Simulation summary

Within DFT (r2SCAN), Au₃PbO₆ (C2/m) is found to have a shear modulus of 30 GPa and a Young's modulus of 80 GPa. Within r²SCAN+rVV10, Bi₄P₆Se₁₈ (P1̄) is found to have a shear modulus of 15 GPa and a Young's modulus of 37 GPa. Within DFT (r2SCAN), Co₅Ti₃ (Im3̄m) is found to have a shear modulus of 79 GPa and a Young's modulus of 204 GPa. SnHf₃C (Cmcm) was studied in DFT-PBEsol, where its shear modulus equals 84 GPa and its Young's modulus equals 211 GPa. Sc₃SbTe₃ (Pm3̄m) was studied in DFT (r2SCAN), where its shear modulus equals 36 GPa and its Young's modulus equals 90 GPa. Tl₂Au₄Si (C2/m) was studied in DFT (r2SCAN), where its shear modulus equals 12 GPa and its Young's modulus equals 34 GPa. Hg₈Mg₃Sr₃ (Immm) was studied in DFT (r2SCAN), where its shear modulus equals 16 GPa and its Young's modulus equals 44 GPa. Sc₂SiTe (Cmcm) was studied in DFT (r2SCAN), where its shear modulus equals 39 GPa and its Young's modulus equals 92 GPa. Within r²SCAN+rVV10, Ta₃S₄ (P6₃/m) is found to have a shear modulus of 59 GPa and a Young's modulus of 151 GPa. Hf₂C (P3̄m1) was studied in DFT (r2SCAN), where its shear modulus equals 65 GPa and its Young's modulus equals 171 GPa. matlockite-type SrClF was studied in DFT (r2SCAN), where its shear modulus equals 28 GPa and its Young's modulus equals 71 GPa. Within DFT (r2SCAN), Mn₂Cu₃Sr₄O₄S₄ (Ibam) is found to have a shear modulus of 56 GPa and a Young's modulus of 139 GPa. CrWV₂ (Immm) was studied in DFT (r2SCAN), where its shear modulus equals 58 GPa and its Young's modulus equals 160 GPa. Ti₆Si₂B (P6̄2m) was studied in DFT (r2SCAN), where its shear modulus equals 112 GPa and its Young's modulus equals 272 GPa. Within r²SCAN+U, MgMn2(PO4)2 (P21/c) is found to have a shear modulus of 42 GPa and a Young's modulus of 109 GPa. YBa₂F₇ (C2/c) was studied in DFT (r2SCAN), where its shear modulus equals 21 GPa and its Young's modulus equals 59 GPa. Within r²SCAN+rVV10, Ta₂ThO₇ (C2/m) is found to have a shear modulus of 62 GPa and a Young's modulus of 168 GPa. Within DFT (r2SCAN), PtNa₂O₂ (Immm) is found to have a shear modulus of 31 GPa and a Young's modulus of 83 GPa. Bi4Se3S3 (R3m) was studied in r²SCAN+rVV10, where its shear modulus equals 21 GPa and its Young's modulus equals 53 GPa. HfBeTe (P4/nmm) was studied in DFT (r2SCAN), where its shear modulus equals 24 GPa and its Young's modulus equals 59 GPa. Within DFT (r2SCAN), SrZn2N2 (P-3m1) is found to have a shear modulus of 83 GPa and a Young's modulus of 203 GPa. VLiSiO₄ (Cmcm) was studied in r²SCAN+U, where its shear modulus equals 83 GPa and its Young's modulus equals 211 GPa. Sc₂SbP (P6₃/mmc) was studied in DFT (r2SCAN), where its shear modulus equals 51 GPa and its Young's modulus equals 128 GPa. Nb₂NaO₄ (Pbcm) was studied in DFT (r2SCAN), where its shear modulus equals 49 GPa and its Young's modulus equals 127 GPa. ThLa₂S₅ (Pnma) was studied in DFT (r2SCAN), where its shear modulus equals 38 GPa and its Young's modulus equals 98 GPa. Y₅SbTe₄ (I4/mmm) was studied in r²SCAN+rVV10, where its shear modulus equals 28 GPa and its Young's modulus equals 73 GPa. Within DFT (r2SCAN), TiVGaC (P63mc) is found to have a shear modulus of 121 GPa and a Young's modulus of 295 GPa. AlNi₂Ca (P6₃/mmc) was studied in DFT (r2SCAN), where its shear modulus equals 34 GPa and its Young's modulus equals 87 GPa. VZrCl₆ (P3̄1c) was studied in r²SCAN+U+rVV10, where its shear modulus equals 11 GPa and its Young's modulus equals 27 GPa. rhombohedral BaCN₂ was studied in DFT (r2SCAN), where its shear modulus equals 9 GPa and its Young's modulus equals 25 GPa. Cu2CdSnTeSe3 (Cm) was studied in DFT (r2SCAN), where its shear modulus equals 21 GPa and its Young's modulus equals 57 GPa. Within DFT (r2SCAN), Ga₃Nb₂ (Fdd2) is found to have a shear modulus of 80 GPa and a Young's modulus of 205 GPa.